Within r²SCAN+rVV10, molybdenum sulfide selenide [No. 164] is found to have a mh (∥ ab) of 0.76 m0 and a hole effective mass along the c axis of 3.0 m0.

C4H20N18O2 [No. 2] was studied in r²SCAN+rVV10, where its m*h (14° off [01−1]) equals 2.9 m0, its effective hole mass along a direction tilted 11° from the normal to the b–c plane equals 7.1 m0 and its m*h (17° off [011]) equals 17 m0.

Within r²SCAN, BaY6Si3B6O24F2 [P3m1] is found to have a mh (∥ ab) of 11 m0 and a hole effective mass along the c axis of 48 m0.

AgO8P2Sb [No. 147] was studied in r²SCAN, where its mh (∥ ab) equals 4.2 m0 and its hole effective mass along the c axis equals 6.9 m0.

Within r²SCAN, chalcopyrite beryllium silicon nitride is found to have a mh (∥ ab) of 1.1 m0 and a hole effective mass along the c axis of 1.1 m0.

Ba3O9PuTl2 [No. 164] was studied in r²SCAN, where its mh (∥ ab) equals 3.7 m0.

BaCrF5 [C2/c] was studied in r²SCAN+U, where its a-axis hole mass mh,a equals 20 m0 and its hole mass along the b-axis equals 34 m0.

CeCuHSb [No. 156] was studied in r²SCAN, where its mh (∥ ab) equals 1.5 m0 and its hole effective mass along the c axis equals 5.4 m0.

Within r²SCAN+U+rVV10, CdI6Mn2 [No. 12] is found to have a hole mass along the b-axis of 0.83 m0, a hole effective mass mh* at 12° from the (001) normal of 6.3 m0 and an effective mass of holes at 12° to the a-axis of 13 m0.

Within r²SCAN, AcBrMoO4 [No. 12] is found to have a hole effective mass along the c axis of 0.48 m0.

ordered In0.5Al0.5As [No. 160] was studied in r²SCAN+rVV10, where its mh (∥ ab) equals 0.29 m0 and its hole effective mass along the c axis equals 1.4 m0.

Within r²SCAN+rVV10, MnTe3TiTl [No. 11] is found to have a m*h (22° off [101]) of 0.85 m0, a hole mass along the b-axis of 1.4 m0 and a m*h (13° off [10−1]) of 14 m0.